Q: What does r²SCAN give for a contact between two silicon-terminated (111) faces of fluorite-phase CoSi2 with 3.3 nitrogen atoms per square nanometer in between (from bottom to top, no twist between close-packed directions, aligned leads) (remark: an idealized interface; a lower structure may exist)?
A: The mean Bader net charge q of the N atoms in the interfacial layer is -2.31 e, the minimum N-Si distance is 1.70 Å and the minimum N-Co distance is 2.05 Å.

Task: estimate the r²SCAN result for the C11b WSi2(110) / about 10 Å of melt-quenched TaN / C11b WSi2(110) junction (3 small samples computed, value for the lowest in energy, bottom layer written first and top layer last, close-packed atomic rows parallel) (remark: a learned potential made the glass).
Answer: mean Bader net charge q of the N atoms in the interfacial layer -1.68 e and mean Bader net charge q of the Ta atoms in the interfacial layer 1.77 e

Task: estimate the r²SCAN result for fcc-Cu(111)/N/fcc-Cu(111) with an interfacial N areal density of 7.5 nm⁻² (listed bottom first, close-packed rows parallel across the junction, the two leads twinned) (remark: an idealized interface; a lower structure may exist).
Answer: mean Bader net charge q of the N atoms in the interfacial layer -1.28 e and minimum N-Cu distance 1.86 Å

Task: estimate the r²SCAN result for a melt-quenched TaN film of about 5 Å thickness between two fcc Ir(111) crystals (the lowest in energy of 3 small samples, listed from the bottom up, close-packed rows parallel, the two leads twinned) (remark: a learned potential made the glass).
Answer: mean Bader net charge q of the N atoms in the interfacial layer -1.57 e and mean Bader net charge q of the Ta atoms in the interfacial layer 2.12 e